Calculated properties

SeCl⁻ formation by electron attachment to gas-phase SeCl₂ with loss of a neutral chlorine atom by B2GP-PLYP-D3(BJ)//ωB97X-D3(BJ) (remark: not checked against measurements) → thermodynamic threshold energy at 0 K 0.02 eV
dissociative (e,2e) reaction of gas-phase InCl₃(CO) leading to neutral InCl₂(CO) and the Cl⁺ ion by CCSD(T)//ωB97X-D3(BJ) (remark: not checked against measurements) → thermodynamic threshold energy at 0 K 16.75 eV
gas-phase dissociative electron attachment e⁻ + SiCl2(NHMe2) → SiCl2⁻ + HNMe2 by ωB97M-V//ωB97X-D3(BJ) (remark: not checked against measurements) → thermodynamic threshold energy at 0 K 0.09 eV
the gas-phase dissociative ionization e⁻ + SiMeF → SiMe⁺ + F + 2 e⁻ by B2GP-PLYP-D3(BJ)//ωB97X-D3(BJ) (remark: not checked against measurements) → thermodynamic threshold energy at 0 K 13.21 eV